Computed values

Formula	Case	Method	Remark	Result
GeSe glass	reaction Ge-Se + CH3OH → Ge-OCH3 + H-Se of one molecule with one Ge-Se bond, at one 2.58 Å bond picked as typical, with the attacked Ge bonded to 2 Se and 1 Ge, and the leaving Se to 3 Ge at angles of 92° and 93° to the bond	transition-state theory on r2SCAN+rVV10	not checked against measurements; a learned potential made the glass; other bonds change too; includes a lasting rearrangement of the glass; no tunnelling or back reaction	log₁₀ k_eff (effective rate per bond in s⁻¹, equilibrium with 1 bar gas, 400 °C) -11.1; log₁₀ k_eff (effective rate per bond in s⁻¹, equilibrium with 1 bar gas, 900 °C) -4.9
Si-rich a-SiN:H with 13 at.% H (Si₅₂N₅₆H₁₆ model)	reaction Si-Si + NH3 → Si-NH2 + H-Si of one molecule with one Si-Si bond, at one 2.37 Å bond picked for a low product, with the attacked Si bonded to 3 N and 1 Si, and the leaving Si to 3 N and 1 Si at angles of 98°, 98° and 117° to the bond	transition-state theory on r2SCAN+rVV10	not checked against measurements; the glass is a bond-switching model; other bonds change too; may be several orders of magnitude too high; no tunnelling or back reaction	log₁₀ k_eff (effective rate per bond in s⁻¹, equilibrium with 1 bar gas, 25 °C) -47.1
Zn₂SiO₄ glass	reaction Zn-O + CH3OH → Zn-OCH3 + H-O of one molecule with one Zn-O bond, at one 1.94 Å bond picked for a low transition state, with the attacked Zn bonded to 4 O, and the leaving O to 1 Si and 2 Zn at angles of 91° and 164° to the bond	transition-state theory on r2SCAN+rVV10	not checked against measurements; a learned potential made the glass; other bonds change too; may be several orders of magnitude too high; the search is unsure in glasses with a metal; rough, as the saddle's unstable mode wasn't resolved; the attacked bond doesn't fully break; counted from a lower form of the glass; no tunnelling or back reaction	log₁₀ k_eff (effective rate per bond in s⁻¹, equilibrium with 1 bar gas, 25 °C) 5.4
amorphous Si2N2O	reaction Si-O + H2S → Si-SH + H-O of one molecule with one Si-O bond, at one 1.64 Å bond picked as typical, with the attacked Si bonded to 1 O and 3 N, and the leaving O to 2 Si at an angle of 114° to the bond	transition-state theory on r2SCAN+rVV10	not checked against measurements; a learned potential made the glass; other bonds change too; may be several orders of magnitude too high; the highest of 2 saddles; the attacked bond doesn't fully break; no tunnelling or back reaction	log₁₀ k_eff (effective rate per bond in s⁻¹, equilibrium with 1 bar gas, 25 °C) -56.7